1. AlN(0001) with 0.75 ML OH and 0.25 ML H2O together capping every top Al atom, Cl atom (bonded to Si; accepting an H bond from O; one of 2 alike) of intact adsorbed SiCl4, surface coverage 1.00 nm⁻²: HSE06 ΔSCF on r2SCAN+rVV10 geometries (remark: its lab check passed, but had no case like this; the slab has an unscreened polarization field; the surface is metastable, as it has a lower form; partly dissociated, with a bond stretched by over 18%; the slab's own field lowers the top's lines by roughly 0.55 eV against the substrate's; a bond of the surface opens) EB(Cl 2p3/2) (adsorbate-free surface E_vac = 0, calibrated to one experimental line) 204.19 eV
2. carbon interstitial near the interface of nitrided SiO2 on polar 4H-SiC surfaces, 5.5 Å into the amorphous SiO2 from interface 1, the Si face, (0001), of 4H-SiC against nitrided SiO2, bonded to 1 O + 1 Si at charge +2, bonded to 1 O + 2 Si at charge -1: HSE06 (remark: one site in one model; includes a wider rearrangement of the stack; the defect moves or rebonds away from this site; this method missed its lab check) disproportionation energy U_eff for 2 D^q → D^(q+1) + D^(q−1), q = 0 3.07 eV
3. the Σ13 (320)[001] symmetric tilt grain boundary in fcc Cu, pulled along its normal at 0 K with the lateral lattice held, 50-site bicrystal 3.6 Å across at its narrowest with boundaries 13 Å apart, 450 eV cutoff, strain counted from the clean bicrystal's length, tension positive: r2SCAN σnn(ε = 13.5%) 15.3 GPa, σnn(ε = 15%) 15.2 GPa
4. the gas-phase dissociative electron attachment e⁻ + YCl2(NHtBu) → YCl(NHtBu)⁻ + Cl: r2SCAN-D4//ωB97X-D3(BJ) (remark: not checked against measurements) thermochemical reaction threshold ΔE(0 K) 4.48 eV
5. amorphous In-Zn mixed oxide with a molar In-to-Zn ratio of 1:1, Zn atom (bonded to 4 O; 3.69 Å from the defect) at an O vacancy with one H 2.2 Å away (charge -1; as H on metal; the missing O was bonded to 2 In and 1 Zn; the metals nearest to the vacant site are In at 1.6 Å, In at 1.8 Å, Zn at 2.3 Å, In at 3.2 Å and In at 3.3 Å): r2SCAN (remark: such values missed their lab check; a learned potential made the glass; the structure isn't a minimum in HSE06; it may ionize in a larger cell; metals trap two of the electrons, and in HSE06 such forms are almost never as stable as charge +1) electric quadrupole interaction constant C_Q(⁶⁷Zn) -20.2 MHz, electric-field-gradient (EFG) asymmetry η 0.66
6. SiH2Cl2 adsorbed on Si-terminated IrSi(011) (axes b < a < c) precovered with 8.9 Cl per nm², cell cross-section 1.57 nm^2: rev-vdW-DF2 (remark: this method missed its lab check on clean surfaces) E_ads (negative if bound) -0.32 eV
7. Mo (Im-3m), pair of substitutional Ti and Cl atoms on the Mo sublattice, 108-site supercell, pair separation 2.60 Å, lattice-site separation 3.15 Å, 4 common host neighbors: r2SCAN shortest Cl-Mo interatomic distance 2.47 angstrom, displacement of Cl from the ideal lattice site 0.60 angstrom
8. wurtzite GaN (P63mc), Pt on Ga's site, charge -1, 2 unpaired electrons, no free-carrier scattering, averaged over directions: r2SCAN + T-matrix and Boltzmann transport (remark: this method missed its lab check on dopants that give free carriers; the defect's scattering is probably a little low; leaves out scattering by the defect's spin or reorientation) κL at 300 K with 1 × 10¹⁷ defects/cm³ 237 W/mK, 300 K lattice thermal conductivity at a defect density of 1E18 cm-3 219 W/mK, κ_lat(300 K) at a defect concentration of 1×10¹⁹ cm⁻³ 161 W/mK, lattice thermal conductivity at 300 K for a defect concentration of 1 × 10²⁰ cm⁻³ 64.7 W/mK
9. reaction Hf(CH3)(NH2)Cp2* + H* → Hf(NH2)Cp2* + CH4* on Hf/N-terminated HfN(100): rev-vdW-DF2 (remark: this method puts whole depositions too far uphill) ΔE of reaction with adsorbates at infinite separation -0.10 eV
10. Ir(111), with a quarter layer of O in fcc hollows (2×2), O atom (in Cl3MoO; bonded to Mo, and to Ir of the surface) of reacted MoOCl4 (split into Cl3MoO (on Ir and O) and Cl (on Ir)), coverage 0.98 per nm²: r2SCAN on r2SCAN+rVV10 geometries (remark: other products may be lower) atoms-in-molecules (AIM) charge on O in the ground state -0.84 e, final-state Bader charge of O, including the core-hole charge -0.63 e, adsorbate Bader electron gain in the core-hole state (overstates charge transfer) 0.89
11. Ni-Al compound Ni2Al3 (P-3m1), point defect Br(i), energetically preferred kick-out site, Br on the Ni site with the Ni atom pushed off-lattice, Br coordinated by 7 Al: r2SCAN q_Bader(Br) -1.19 e, Br Bader volume 24.0 Å³
12. bilayer of α-In2Se3-type Al2Te3 (fourfold side down) in AbBcA CaAbC stacking, site letters run upward through the stack, cations lowercase and anions uppercase: rev-vdW-DF2 with spin-orbit coupling (remark: not checked against measurements; rough, as the gap is nearly or fully closed) VBM at Γ relative to the vacuum level above -5.641 eV, proportion of the valence-band-edge state localised in layer 1 from the bottom 0.00 %, proportion of the valence-band-edge state localised in layer 2 from the bottom 100 %, CB minimum w.r.t. the vacuum above the top surface (k at 0.91 of Γ→M) -5.636 eV, CBM weight on layer 1 from the bottom 96 %, CBM weight on layer 2 from the bottom 4 %
13. magnesium zinc oxide (MgZnO2) (Pmc21), point defect Au(Zn), atomically ordered alloy: DD-RSH-CAM (remark: this method missed its lab check) lower end of the stable charge-state range -1 e
14. zinc-blende InP (F-43m), Ti on In's site, net spin 0 μB at charge +1 and 1 μB at charge 0: HISS + one-dimensional multiphonon theory with HSE06 coupling (remark: depends on where the coupling is taken; such values missed their lab check badly, and real capture can be far faster) direct nonradiative multiphonon hole capture cross section at T = 300 K, initial charge state 0 2.7e-19 cm²
15. the aqueous cleavage of the Si-Ge bond of SiH3-GeH3 (a cluster model of SiGe) by water (helped by NH3), 3 further explicit waters, etchant at 1 mol/L, direct path with no adduct: ωB97M-V/SMD//B3LYP-D4 (remark: this method missed its lab check; ωB97M-V's barriers for Ge and SiGe are far above those from measured etch rates) ΔG‡ at 25 °C (maximum rise in G from the reactants or any prior minimum) 71.7 kJ/mol, log10(k_Eyring/s⁻¹) per bond at 25 °C with 1 mol/L etchant 0.2, log10 of the bimolecular Eyring rate constant per bond (L mol⁻¹ s⁻¹, 25 °C, dilute limit) 0.2
16. amorphous In-Zn mixed oxide with a molar In-to-Zn ratio of 5:1, Zn atom (bonded to 4 O at 1.94 to 2.04 Å), quenched structure 5, no defects: HSE06 on r2SCAN geometries (remark: such values missed their lab check; a learned potential made the glass; the sign means little, as η is near 1) electric quadrupole interaction constant C_Q(⁶⁷Zn) 15.4 MHz
17. amorphous In-Zn oxide (In:Zn = 2:1), H atom (neighbours Zn at 1.93 Å (which has 3 O), In at 1.97 Å (5 O), In at 2.04 Å (5 O); nearest O at 2.60 and 2.76 Å) at an O vacancy holding one H (charge +1; as H on metal; the missing O was bonded to 3 In and 1 Zn; nearest metals Zn at 2.0 Å, In at 2.1 Å, In at 2.2 Å, In at 2.8 Å and In at 3.5 Å): LAK on r2SCAN geometries (remark: such values missed their lab check, which had only other elements; a learned potential made the glass) ²H QCC (C_Q) -0.036 MHz, electric-field-gradient (EFG) asymmetry η 0.89
18. Mg_5 on clean β-Si3N4(0001), no chemical reaction with the support: r2SCAN+rVV10 (remark: this method missed its lab check; an atom lies within the surface; the surface is metastable, as it has a lower form; the flat form isn't level) E(heaped or upright) − E(flat-lying) 1.27 eV
19. Ge(111) with a monolayer of H (one on each outermost Ge atom), etch step (*Ge)2Ge(OH)2 + H2O(g) + NH3(g) → (*Ge)Ge(OH)3 + *GeH + NH3(g) (H2O breaking the Ge-Ge back bond, with NH3 as the proton's relay; once the site has reacted with 1 H2O), supercell cross-section 1.25 nm²: r2SCAN+rVV10 (remark: its k-points omit Γ, so the gap may be too wide) vacuum-referenced highest occupied eigenvalue of the slab prior to the step -4.83 eV, LUMO level of the slab before the etch step (E_vac = 0) -3.28 eV, highest occupied eigenvalue of the reacted slab, referenced to the vacuum level, with no gas-phase products present -4.75 eV, lowest unoccupied orbital energy ε_LUMO of the slab relative to E_vac (post-step, any volatile product removed) -3.22 eV
20. solid Fe(C13H21)(P5) (C13H21 has SMILES CC(C)(C)c1cc[c-](C(C)(C)C)c1), molecular crystal, space group Pca21, 4 formula units per primitive cell, an ordered model of a disordered crystal: rev-vdW-DF2 average Fe–P bond length 2.371 angstrom, average Fe–C bond length 2.093 angstrom, shortest nonbonded P...P distance between molecules 3.60 angstrom, closest intermolecular P···H contact 2.94 angstrom, closest intermolecular C···H contact 2.86 angstrom
21. the gas-phase dissociative electron attachment e⁻ + GeMe2(OMe)2 → GeMe2(OMe)⁻ + OCH3: CCSD(T)//ωB97X-D3(BJ) (remark: not checked against measurements) thermochemical reaction threshold ΔE(0 K) 2.62 eV
22. gas-phase addition Mo((CH3)3CN)2Cl2 + NH3 → Mo((CH3)3CNH)((CH3)3CN)(NH2)Cl2: ωB97X-D3(BJ) interatomic distance of the former H–N bond in the product 3.53 angstrom, MBO(H···N) for the cleaved bond in the product 0.00, d(Mo–N) of the new bond in the product 1.92 angstrom, Mayer bond order between the newly bonded Mo and N atoms in the product 1.24, d(H–N) of the new bond in the product 1.02 angstrom, Mayer bond order between the newly bonded H and N atoms in the product 0.93
23. gaseous HfCl2(NMe2)2, name: dichlorobis(dimethylamido)hafnium: binary-encounter-Bethe (BEB) theory on G0W0 levels//ωB97X-D3(BJ) (remark: not checked against measurements) total electron ionization cross section at 70 eV 28.3 Å², total electron ionization cross section at 100 eV 27.3 Å², total electron ionization cross section at 200 eV 21.4 Å², total electron ionization cross section at 500 eV 12.5 Å², total electron ionization cross section at 1000 eV 7.52 Å²
24. monoclinic ZrO2 (P21/c), Nb(Zr)–V(O) center, charge +2, spin 1/2, on the O site with 3 Zr at a mean 2.09 Å, about C1 symmetry, nucleus: O with 3 Zr at 2.07 to 2.11 Å, 3.64 Å from the atom with the most spin: HSE06 isotropic hyperfine parameter a for ¹⁷O -4.18 MHz, anisotropic ¹⁷O hyperfine coupling constant b (A∥ = a + 2b) -1.21 MHz, e²qQ/h for ¹⁷O -0.98 MHz, EFG asymmetry (Vxx − Vyy)/Vzz 0.81, integrated spin magnetization in the atom's Voronoi volume 0.015 electrons, PAW-sphere s spin population of the atom 0.001 electrons
25. Ru (P63/mmc), cleavage along a (0001) plane doped with Pb at Ru sites, 1 Pb per 4 primitive in-plane unit cells (planar density 3.95 × 10¹⁴ cm⁻²), electrically neutral cell, fracture plane between layers initially 2.13 Å apart: PBEsol on rescaled r2SCAN geometries (remark: not checked against measurements; may be of another magnetic state) ideal work of separation to form two relaxed surfaces 3.85 J m⁻²
26. amorphous Ga-Zn oxide (Ga:Zn = 5:1), O atom (bonded to 3 Ga; 2.89 Å from the defect) at interstitial H (charge -1; as a hydroxyl; nearest metals Ga at 2.4 Å, Ga at 2.6 Å, Zn at 2.6 Å, Ga at 2.7 Å and Zn at 2.9 Å): HSE06 on r2SCAN geometries (remark: such values missed their lab check; a learned potential made the glass; metals trap two of the electrons; includes a lasting rearrangement of the glass) nuclear quadrupole coupling constant C_Q of ¹⁷O 5.84 MHz
27. diamond cubic Si (Fd-3m), N on Si's site next to Se on Si's site, charge 0, spin 1/2, about C3v symmetry, nucleus: N with 3 Si at 1.83 Å, part of the defect, 4.56 Å from the atom with the most spin: r2SCAN on HSE06 geometries (remark: the cell is far too small for this state; sensitive to the k-mesh; in a test radical the isotropic part was over 25% off the all-electron value) isotropic hyperfine parameter A_iso of ¹⁴N 23.5 MHz, dipolar hyperfine coupling T of ¹⁴N (A∥ = A_iso + 2T) 0.50 MHz
28. 4H-SiC (P63mc), silicon on the carbon site complexed with vanadium incorporated on the silicon sublattice, 4H, q = -1, S = 1, kk configuration (quasi-cubic C and Si sites), C3v symmetry: HSE06 total spin-up minus spin-down population of the C atoms 0.13 electrons, total spin-up minus spin-down population of the Si atoms 0.15 electrons, total spin-up minus spin-down population of the V atoms 1.72 electrons
29. Ag at the Σ3 (111)[1-10] symmetric tilt grain boundary in bcc W, 1.44 solute atoms per nm²: PBEsol (remark: the same calculation in r2SCAN missed its lab check) minimum segregation energy over all sites, relative to the most stable bulk W site (negative if bound) -1.28 eV
30. amorphous mixed oxide of indium, gallium and zinc in the atomic proportions 2:1:3, O atom (bonded to 2 In and 1 Zn; 3.30 Å from the defect) at an O vacancy (charge +2; the missing O was bonded to 2 In and 2 Zn; nearest metals In at 2.4 Å, In at 2.4 Å, Zn at 2.6 Å, Zn at 3.4 Å and Zn at 3.5 Å): HSE06 on r2SCAN geometries (remark: such values missed their lab check; a learned potential made the glass) nuclear quadrupole coupling constant C_Q of ¹⁷O 5.46 MHz
31. OH-terminated α-cristobalite SiO2(101) with 4.9 OH nm⁻² as single silanols, reaction O-InMe(dmp)* + H2O → O-In(OH)(dmp)* + CH4 (co-reactant's ligand exchange; following O-H* + InMe2(dmp) → O-InMe(dmp)* + CH4; the grafted In is bonded to one O of the surface; dmp = 3-dimethylaminopropyl), slab area 1.63 nm² per cell: transition-state theory on rev-vdW-DF2//r2SCAN+rVV10 (remark: r2SCAN+rVV10 missed its lab check on barriers) log10 of the rate constant (s⁻¹) for reaction from the adsorbed state at 300 °C 2.5, log10 of the rate constant (s⁻¹) for reaction from the adsorbed state at 400 °C 3.9
32. gas-phase ion-pair formation e⁻ + PMe2(tBu) → PMe(tBu)⁺ + CH3⁻ + e⁻: PBE0-D3(BJ)//ωB97X-D3(BJ) (remark: not checked against measurements) thermochemical reaction threshold ΔE(0 K) 10.34 eV